First-principles data

| compound | symmetry | method | computed band gap [eV] |
|---|---|---|---|
| CoPtPdNi | Pm | PBE | 0.0 |